Computed values

r2SCAN run on W3PdB3 (Cmcm) finished: plasma frequency = 4.20 eV, root-mean-square Fermi velocity = 5.15 ×10⁵ m/s, product of resistivity and mean free path = 15.4 ×10⁻¹⁶ Ω m², minimum unscreened plasma frequency = 4.12 eV, Drude plasma energy (maximum over directions) = 4.26 eV, electrical resistivity times electron mean free path (ρ·λ) for transport along the best axis = 14.2 ×10⁻¹⁶ Ω m²
r2SCAN run on Y-Ag-Sn compound YAgSn2 (P4/mmm, No. 123) finished: plasma frequency = 5.65 eV, root-mean-square Fermi velocity = 8.26 ×10⁵ m/s, product of resistivity and mean free path = 13.6 ×10⁻¹⁶ Ω m², minimum unscreened plasma frequency = 5.42 eV, Drude plasma energy (maximum over directions) = 6.10 eV, electrical resistivity times electron mean free path (ρ·λ) for transport along the best axis = 11.7 ×10⁻¹⁶ Ω m²